First-principles data

LDA predicts that a neutral Mo interstitial in WMo3S6Te2 (P-6m2) (36-atom cell) (remark: doubtful: the cells may differ in a second way, such as a distortion that only some of them made, so their differences needn't come from the stated change) has a net spin moment of the cell of 0.455 μB and a largest spin moment on one atom of 0.121 μB.
LDA predicts that a 2D sheet of Hf2TiTe6 (R-3) (2-layer stack) has a calculated band gap of 0.00 eV.
PET-OMat-S (machine-learned potential) gives the (010) Pd2Cu3Ga8 surface (Cmmm) (t_film = 18.4 Å) a surface energy of 0.86 J/m2.
HSE06 predicts that nitrogen-site boron in marcasite-type RuN2 (substitution level 1/16) has a density of states within about 0.4 eV of the Fermi level of 0.214 states/eV per atom.
r²SCAN+D3(BJ) gives copper-site palladium in chalcostibite CuSbS2 (substitution level 1/8) a substitution energy of 0.96 eV.
PBEsol predicts that NaLiC2N2 (Pmc21) (remark: doubtful) has a hole mass (harmonic mean over directions) of 6.986 m_e.
PBEsol gives As substituting for Se (next to 2 Cd and 2 Zn) in Cd2ZnSe3 (Imm2) (1 in 15) a substitution energy of 1.99 eV.
r2SCAN predicts that Ti3W (Cmcm) has a lattice constant a of 6.638 Å, a lattice constant b of 8.997 Å and a lattice constant c of 4.427 Å.
PBEsol predicts that tin-site cadmium in full-Heusler MnCo2Sn (Cd doping level: 12.5%) has a lattice constant a of 5.892 Å, a mean distance from the doped site to its 8 nearest neighbours of 2.579 Å and a change in volume per atom of -0.412 %.
PBEsol predicts that ordered CdS0.75Se0.25 (Cm) (remark: doubtful) has a static dielectric constant of 10.1.
OFR2 gives a neutral Sc-on-Bi antisite in Sc3P2Bi (P63/mmc) (36-atom cell, from the pure elements) (remark: doubtful: it includes the strain energy of another functional's geometry) a formation energy of 2.52 eV.
HSE06 gives the (100) surface of BiF3 (Pnma) (16.3 Å film) a calculated band gap of 5.66 eV.
optB86b-vdW predicts that Cu3Si (Pmmn) has a density of states within about 0.4 eV of the Fermi level of 0.262 states/eV per atom.
PBEsol predicts that neutral selenium on the magnesium site in MgSe2 (R-3m) (supercell of 24 atoms) has a density of states within about 0.4 eV of the Fermi level of 0.215 states/eV per atom.
PBEsol gives N substituting for O (site 3 of 4) in V2TiMoO8 (Cmm2) (1 in 16) (remark: doubtful: the cell isn't fully relaxed) a substitution energy of 3.10 eV.
N12 predicts that SrGe2Sb2 (C2/m) has a bulk modulus of 40 GPa.
rVV10 predicts that germanium-site tellurium in orthorhombic CuGeO3 (Pmma) (substitution level 1/6) (remark: not the ground state) has a net spin moment of the cell of 5.999 μB and a largest spin moment on one atom of 0.640 μB.
PBEsol predicts that antimony-site bismuth in La5Ni2Sb (Fmmm) (substitution level 1/4) has a substitution energy of 0.48 eV.
HSE06 predicts that the (110) FeRhPd surface (P4/nmm) (t_film = 5.7 Å) has a density of states within about 0.2 eV of the Fermi level of 0.416 states/eV per atom, a spin polarisation near the Fermi level of -51.66 % and a largest spin moment on one atom of 3.659 μB.
rev-vdW-DF2 predicts that ScSiTe3 (P-31m) has an elastic constant C13 of 11.14 GPa, an elastic constant C33 of 30.35 GPa, an elastic constant C44 of 11.43 GPa and a Poisson's ratio (Hill average) of 0.229.
r2SCAN predicts that the (110) surface of Ag4Cu (P4/mmm) (4.0 Å film) has a mean distance to the nearest neighbour of 2.667 Å, a distance between the film's outermost nuclei of 3.357 Å and a shortest distance between two atoms of 2.491 Å.
LDA predicts that BaIrGeO6 (P312) (remark: not the ground state) has a density of states within about 0.2 eV of the Fermi level of 0.723 states/eV per atom, a spin polarisation near the Fermi level of 28.19 % and a largest spin moment on one atom of 0.588 μB.
optPBE-vdW predicts that a neutral C interstitial in Ti3GeN (Cmcm) (30-atom cell) has a density of states within about 0.4 eV of the Fermi level of 0.551 states/eV per atom.
r2SCAN gives Li substituting for Ni in CoNi2Ga6 (P-3m1) (1 in 8) a lattice constant a of 3.990 Å, a lattice constant c of 9.784 Å, a mean distance from the doped site to its 8 nearest neighbours of 2.590 Å and a change in volume per atom of 1.439 %.
PBEsol predicts that Al substituting for Cd in Fr2CdSe2 (Ibam) (1 in 6) has a calculated widest gap near the Fermi level of 1.496 eV and a calculated gap between filled and empty levels of 0.000 eV.
PBEsol gives a (10-10) slab of Sc3Pt2 (about 12 Å thick, with palladium in place of the outermost platinum) a density of states within about 0.2 eV of the Fermi level of 0.845 states/eV per atom.
sX-LDA predicts that InAl2P3 (Cc) has a hole mass (harmonic mean over directions) of 0.290 m_e.
PBEsol gives MoGeO4 (I41md) a bulk modulus of 226 GPa.
GW (G0W0 from r²SCAN) gives SrS3 (P-421m) a calculated smallest direct gap of 3.018 eV.
PBEsol+DMFT predicts that Co4B6O13 (I-43m) (remark: not the ground state) has a largest lasting moment of a d shell in the paramagnet of 2.865 μB and a largest instantaneous moment of a d shell of 2.888 μB.
PBEsol gives the (010) Y6GeTe3Se2 surface (C2/m) (t_film = 12.4 Å) a surface energy of 0.87 J/m2.
PBEsol gives the (010) surface of Cd4SSe3 (C2/m) (7.9 Å film) a surface energy of 0.55 J/m2.